First-principles data

[PBEsol] RuPd3Si3Ge [Pm]: formation enthalpy = -0.6 eV per atom